First-principles data

Calculations on Ti5MnIr6 (No. 71) with r2SCAN yield a Fermi-level density of states of 0.54 per eV per atom. Calculations on La2NiAgZn (No. 11) with r2SCAN yield a Fermi-level density of states of 0.85 per eV per atom. Calculations on Mn2Te3 (P63/mcm) with r2SCAN yield a Fermi-level density of states of 0.31 per eV per atom. Calculations on ScCu6Ga6 (No. 71) with r2SCAN yield a Fermi-level density of states of 0.23 per eV per atom. Calculations on LiNpZrSe4 (Imma) with r2SCAN+rVV10 yield a Fermi-level density of states of 0.081 per eV per atom. Calculations on ScAgIn (No. 187) with r2SCAN yield a Fermi-level density of states of 0.59 per eV per atom. With r2SCAN+rVV10, we obtain for In3Bi2 (No. 15) a Fermi-level density of states of 0.38 per eV per atom. With r2SCAN, we obtain for ZrNbO4 (No. 109) a Fermi-level density of states of 0.35 per eV per atom. With r2SCAN, we obtain for Sr2Zn3Al5 (No. 72) a Fermi-level density of states of 0.34 per eV per atom. Calculations on BaMgSnSb2 (No. 36) with r2SCAN+rVV10 yield a Fermi-level density of states of 0.083 per eV per atom. With r2SCAN, we obtain for YCu4Sn (No. 216) a Fermi-level density of states of 0.58 per eV per atom. Calculations on Mg2VRh5B2 (No. 127) with r2SCAN yield a Fermi-level density of states of 0.27 per eV per atom.